With PBEsol, we obtain for Zn5HgS3Se3 (space group P3m1) a direction-averaged hole mass m_h (harmonic mean) of 0.294 m₀, an isotropic shear modulus μ (Hill approximation) of 27.34 GPa, an isotropic Young's modulus in the Voigt–Reuss–Hill (VRH) scheme of 72.29 GPa, a stiffness matrix element C11 of 109.0 GPa and a stiffness matrix element C12 of 47.61 GPa.
With PBEsol, we obtain for NiLaSiN (space group P4/nmm) a lowest optical-branch frequency at the BZ center (negative for an imaginary mode) of 110.1 cm-1, a basal-plane resistivity due to electron-phonon scattering at 300 K of 16.46 micro-ohm cm, a c-axis electron-phonon resistivity at 300 K of 35.82 micro-ohm cm, a λ_e-ph of 0.328 and an electron MFP at 300 K of 6.781 nm.
Calculations on indium monosulfide (space group Pnnm) (ε_biax = -3% in the (010) plane) with HSE06 (remark: doubtful: the result may owe much to the strain of another method's geometry) yield a theoretical VBM–CBM gap of 1.8 eV. In the lab, unstrained InS (orthorhombic, Pnnm) shows a band gap of 1.9 eV.
Calculations on In2AuSn2 intermetallic (space group P3m1) with PET-OMat-S (machine-learned potential) yield a lowest optical-branch frequency at the BZ center (negative for an imaginary mode) of 44.32 cm-1.
With MACE-MPA-0 (machine-learned potential), we obtain for scandium zinc tin oxide (Sc2ZnSnO6) (space group R3) a B_0 of 143 GPa.
With r2SCAN, we obtain for In4P3Bi (space group P-43m) (using the In4As3Bi cell parameters) a lowest optical-branch frequency at the BZ center (negative for an imaginary mode) of 52.27 cm-1.
Calculations on PdPtAuCu2 (space group Cm) with LDA yield a mean atomic volume of 14 Å^3/atom.
Calculations on Ni2CuIn (space group P4/mmm) with optB86b-vdW yield a mean atomic volume of 13 Å^3/atom.
With PBEsol, we obtain for indium antimonate (space group Cmcm) (using the InAsO4 cell parameters) a lowest optical-branch frequency at the BZ center (negative for an imaginary mode) of 85.20 cm-1.
Calculations on InAg4Sn intermetallic (space group C2/m) (using the AuAg4Sn cell parameters) with PET-OMat-S (machine-learned potential) yield a lowest optical-branch frequency at the BZ center (negative for an imaginary mode) of 54.19 cm-1.
Calculations on strontium yttrium bismuth oxide (Sr2YBiO6) (space group C2/m) with r2SCAN+D3(BJ) (remark: doubtful) yield a direction-averaged hole mass m_h (harmonic mean) of 1.671 m₀.
With PBEsol, we obtain for CuAl2-type In2Cu (space group I4/mcm) a lowest optical-branch frequency at the BZ center (negative for an imaginary mode) of 73.53 cm-1.
With PBEsol, we obtain for Hf2Nb2CN2 (space group Imm2) a formation enthalpy of -1.2 eV per atom.
With HISS+SOC, we obtain for aluminum germanide (Al5Ge3) (space group P1) (using the Si5Ge3 cell parameters) a theoretical VBM–CBM gap of 0.0 eV.
With PBEsol, we obtain for niobium vanadium nitride (NbVN2) (space group Pmm2) (periodic 3/3 multilayer) an average DOS within approximately ±0.4 eV of the Fermi level of 0.189 states/eV per atom.
With HSE06, we obtain for RuCuGaAl intermetallic (space group F-43m) an average DOS within approximately ±0.2 eV of the Fermi level of 0.340 states/eV per atom, a Fermi-surface average of v_F of 8.329 10⁵ m/s, an isotropic shear modulus μ (Hill approximation) of 38.80 GPa, an isotropic Young's modulus in the Voigt–Reuss–Hill (VRH) scheme of 108.3 GPa, a stiffness matrix element C11 of 181.6 GPa and a stiffness matrix element C12 of 168.4 GPa.